First-principles data

Ca2Pd2In [C2/c], r2SCAN structure, axes b < c < a; HSE06 + Boltzmann transport with a constant mean free path (remark: the same calculation in r2SCAN missed its lab check; the mean Hall coefficient's sign depends on the scattering that is assumed); direction-averaged initial slope dρ_H/dB of the ordinary Hall resistivity at 295 K (negative if electron-like) 0.621 ×10⁻¹⁰ m³/C
first transition state for Si–N bond cleavage in Si(NH2)3-N(CH3)SiH3 (SiCN cluster model) by HF in water, 3 further explicit waters, etchant at 1 mol/L, associative path; at this point: Si-F forms; B3LYP-D4/C-PCM; silicon–nitrogen separation along the bond to the leaving group 1.744 Å; imaginary-mode frequency νi (magnitude) 128 cm-1; forming Si–F bond distance 2.338 Å; ∠(incoming group···central atom–leaving group) 173 deg
adsorbate-free Si(100) with buckled Si-Si dimers in a p(2×2) arrangement, N atom (bonded to H and 2 C, and to Si of the surface) of intact adsorbed HNEt2, coverage = 0.85/nm2; HSE06 ΔSCF on r²SCAN+rVV10 geometries (remark: not checked against measurements); core-level N 1s binding-energy shift (relative to N bonded to H and 2 C in gaseous HNEt2) 1.62 eV
amorphous SiO2 with 4.1 OH per nm², reaction O-H* + Ru(acac)3 → O-Ru(acac)2* + Hacac (Ru(acac)3 = tris(acetylacetonato)ruthenium) at a full inhibitor layer of bis(dimethylamino)dimethylsilane (bound by SiMe2(NMe2)2 + H* → SiC4H12N* + C2H7N; 2.1 per nm²), 1.45 nm² cell, gas at 10 Pa; transition-state theory on rev-vdW-DF2//r²SCAN+rVV10 (remark: not checked against measurements; one patch of a glass that a learned potential made; the slab has a lower form; with estimated vibrations); log10(k_−1/s⁻¹) for the reverse step at 250 °C 7.1; log10 of the fraction of impinging molecules that react at 250 °C -34.5
TiO2:Al (rutile, 2 Al_Ti + 1 V_O in 16 f.u.), lowest arrangement found, (101) film strained 50% of the way to the lattice of IrO2, space group Cm, the ideal rutile cell's axes; r²SCAN+rVV10 (remark: not checked against measurements; the rutile cell can't hold a distortion that may lower it; functionals give different space groups; for one orientation of the dopants); a 4.593 Å; cell parameter along the b axis 4.521 Å; length of lattice vector c 2.945 Å; cell volume divided by the number of formula units 30.57 Å3; largest absolute difference between a cell angle and 90° 1.1 deg
H-covered AlN(0001), neutral In atom on Al's site, H on three top atoms in four, 1.00 nm² cell; HSE06-D3(BJ)//r²SCAN+rVV10 (remark: includes a rearrangement of the surface; its k-points omit Γ, so the gap may be too wide); calculated gap of the thin slab with its surface states (with In in the third atomic layer) 4.63 eV; highest occupied level of the slab (with In in the third atomic layer, relative to vacuum) -8.53 eV; lowest unoccupied level of the slab (with In in the third atomic layer, relative to vacuum) -3.90 eV; calculated gap of the thin slab with its surface states (with In in the fifth atomic layer) 4.61 eV; highest occupied level of the slab (with In in the fifth atomic layer, relative to vacuum) -8.61 eV; lowest unoccupied level of the slab (with In in the fifth atomic layer, relative to vacuum) -3.99 eV
OH⁻-induced splitting of GeCl3-OGeH3 (GeO2 model cluster) at its Ge–O bond under aqueous conditions, 3 additional explicit water molecules, 1 M etchant, associative mechanism; r²SCAN-D4/SMD//B3LYP-D4 (remark: this method missed its lab check); Gibbs energy ΔG at 25 °C of the third intermediate (an adduct) referenced to infinitely separated reactants -52.2 kJ mol⁻¹; ΔG‡ of TS4 (Ge–O bond scission) measured from the separated reactants at 25 °C -38.4 kJ mol⁻¹; G(product complex) − G(separated reactants) at 25 °C -60.7 kJ mol⁻¹
elementary step CHC* → CH* + C* over Rh(111) in the presence of 4.0 preadsorbed I* per nm², periodic surface cell of 1.01 square nanometres; r²SCAN+rVV10//rev-vdW-DF2 (remark: the same calculation in rev-vdW-DF2 missed its lab check on clean surfaces' barriers; the saddle has no imaginary mode on a rigid slab; the barrier may be too low, as DFT didn't follow the whole path; the slab's lower magnetic state isn't used); barrier height from the adsorbed reactant to the transition state 0.76 eV; reverse barrier referenced to the products adsorbed separately 1.28 eV; TS energy shift, covered minus clean surface, gas-referenced 0.67 eV
BN [F-43m], Na on B's site, charge -2, no free-carrier scattering, 1e20 defects/cm³; HSE06 (partly with r²SCAN force constants) + T-matrix and Boltzmann transport (remark: the same calculation in r2SCAN missed its lab check on dopants that give free carriers); mode-averaged phonon scattering rate at 3 THz due solely to defect-induced mass disorder 0.021 ns⁻¹; mode-averaged phonon scattering rate at 4 THz due solely to defect-induced mass disorder 0.070 ns⁻¹; mode-averaged phonon scattering rate at 6 THz due solely to defect-induced mass disorder 0.42 ns⁻¹; mode-averaged phonon scattering rate at 8 THz due solely to defect-induced mass disorder 1.7 ns⁻¹; mode-averaged phonon scattering rate at 12 THz due solely to defect-induced mass disorder 21 ns⁻¹; mode-averaged phonon scattering rate at 16 THz due solely to defect-induced mass disorder 61 ns⁻¹
Ni at the Σ9 (221)[1-10] symmetric tilt grain boundary in fcc Cu, on Cu sites, solute coverage 5.21 atoms/nm²; r²SCAN + Landauer transport (remark: this method missed its lab check on pure metals' clean boundaries; the solute hardly binds there; the solute's site lies off the boundary plane; may not be converged); excess specific resistance relative to the clean boundary 0.065 fΩ m²; ASR (area-specific resistance) 0.315 fΩ m²; mean electron reflection probability 26.4 %; G/A (Landauer) 0.8390 ×10¹⁵ S/m²
atomic C adsorbed on Mo/N-terminated β-Mo2N(001); r²SCAN+rVV10//rev-vdW-DF2 (remark: the same calculation in rev-vdW-DF2 missed its lab check); formation energy referenced to gas-phase CH4 and H2 0.73 eV
Al2O3 on (0001)-oriented GaN, Al atom (bonded to 4 O at 1.81 to 1.95 Å and 1 N at 1.94 Å; 1.0 Å into the amorphous Al2O3 from the interface at the N face (000-1) of GaN) in a stack; HSE06 ΔSCF (remark: atoms' shifts narrowly missed their lab check; one small model of the interface; the glass has partly ordered; the frozen core made Al's shifts 12% off in test molecules); Al 2p CLS vs. mean BE inside a-Al2O3 0.01 eV
the gas-phase dissociative ionization e⁻ + SiMe2(NCO) → SiMe2 + NCO⁺ + 2 e⁻; CCSD(T)//ωB97X-D3(BJ) (remark: not checked against measurements); 0 K thermochemical threshold energy 15.73 eV
InGaZnO4 in the amorphous phase, O atom (bonded to 2 In, 1 Ga and 1 Zn; 3.26 Å from the defect) (the higher in coupling of 2 such) at an O vacancy holding two H (charge +2; as one H on metal and a hydroxyl; the missing O was bonded to 1 Ga and 3 Zn; nearest metals Zn at 1.8 Å, Zn at 1.9 Å, Zn at 2.7 Å, Ga at 3.1 Å and In at 3.4 Å); LAK on r²SCAN geometries (remark: such values missed their lab check; a learned potential made the glass); nuclear quadrupole coupling constant C_Q of ¹⁷O 2.63 MHz
Pb2ZrTiO6 [R3m], interstitial N; HSE06; N–O nearest-neighbour bond length for charge +3 1.26 Å; N–O nearest-neighbour bond length for charge 0 1.33 Å; N–O nearest-neighbour bond length for charge -1 1.44 Å
gaseous HfCp(OH)Cl2; ωB97X-D3(BJ); permanent dipole moment 4.60 D